crystal; case; functional; remark; d_avg of the bonds involved in the stretching mode [Å]
fully H-covered Si(110) surface (one terminal H per first-layer Si); band of the symmetric Hf-Cl stretch of Cl bonded to Hf (one mode per cell) at the reacting site after the step Si-H* + HfCl4 → Si-HfCl3* + HCl, 1.3 nm² cell; PBEsol; the product may have lower forms; 2.297